r2SCAN shifted to the HSE06 gap predicts that Al2AuCuSe4 in I-42m, tetragonal has a calculated absorption onset energy minus bandgap of 0.03 eV, a direct absorption edge (α = 10 μm⁻¹) of 2.81 eV, a 589 nm absorption coefficient due to k-conserving transitions of 3.4 per μm and a maximum theoretical PV efficiency for a 0.5-micrometer-thick absorber (direct absorption only) of 30.8 %.